Computed values

formula	space group	functional	softest optical mode frequency at q = 0 (negative if unstable) [cm-1]
tetragonal Ru3LiSi2	#123	PET-MAD-S 1.6 (machine-learned potential)	66.33